r2SCAN+rVV10 with HSE06 band edges predicts that Fm-3m SrSe(100) on R-3m Ca2PI(10-14) has a valence offset (film less substrate) of -0.963 eV and a conduction offset (film less substrate) of -0.348 eV.
r2SCAN+rVV10 with HSE06 band edges predicts that BaBr2(100) grown on Lu2O3(110) has a valence offset (film less substrate) of -0.648 eV and a conduction offset (film less substrate) of -1.17 eV.
r2SCAN+rVV10 with HSE06 band edges predicts that F-43m CdSe(110) on Fm-3m CsH(100) has a valence offset (film less substrate) of 0.431 eV and a conduction offset (film less substrate) of -1.40 eV.
r2SCAN+rVV10 with HSE06 band edges predicts that rhombohedral Al2O3(0001) grown on AgCoO2(0001) has a valence offset (film less substrate) of -3.32 eV and a conduction offset (film less substrate) of 2.08 eV.
r2SCAN+rVV10 with HSE06 band edges gives RbF(100) grown on Ta3N5(001) a valence offset (film less substrate) of -4.08 eV and a conduction offset (film less substrate) of 1.43 eV.
r2SCAN+rVV10 with HSE06 band edges gives KYS2(10-11) grown on Si(100), lattice match 3 a valence offset (film less substrate) of -1.81 eV and a conduction offset (film less substrate) of 0.327 eV.
r2SCAN+rVV10 with HSE06 band edges gives Y3TaO7(110) grown on cubic ZrO2(111) a valence offset (film less substrate) of 0.315 eV and a conduction offset (film less substrate) of 0.385 eV.
r2SCAN+rVV10 with HSE06 band edges predicts that R-3m RbErO2(0001) on P4mm BaTiO3(100), fit 2 (remark: 4f levels left out) has a valence offset (film less substrate) of 2.56 eV and a conduction offset (film less substrate) of 4.36 eV.
r2SCAN+rVV10 with HSE06 band edges predicts that AlSb(110) grown on cubic CdSe(110) has a valence offset (film less substrate) of 1.17 eV and a conduction offset (film less substrate) of 1.33 eV.
r2SCAN+rVV10 with HSE06 band edges predicts that R-3m NaTmS2(10-14) on Fd-3m Ge(100) (remark: 4f levels left out) has a valence offset (film less substrate) of -2.66 eV and a conduction offset (film less substrate) of -0.164 eV.
r2SCAN+rVV10 with HSE06 band edges gives Zr3GeO8(103) grown on CuAlS2(101) a valence offset (film less substrate) of -2.82 eV and a conduction offset (film less substrate) of -0.239 eV.
r2SCAN+rVV10 with HSE06 band edges gives R-3m KBiS2(10-14) on F-43m VFeSb(110) a valence offset (film less substrate) of -1.45 eV and a conduction offset (film less substrate) of -1.20 eV.